r2SCAN on HSE06 geometries gives Fe at an interstitial site in 4H-SiC (4H polytype, charge +1, spin 3/2, about C3v symmetry, nucleus: C with 4 Si at 1.86 to 2.01 Å and 1 Fe at 2.09 Å, 2.09 Å from the atom with the most spin, mean of 3 alike) (remark: in a test radical the isotropic part was over 25% off the all-electron value) a carbon-13 contact hyperfine coupling of 6.56 MHz and a b(¹³C) (where A∥ = a + 2b) of 1.44 MHz.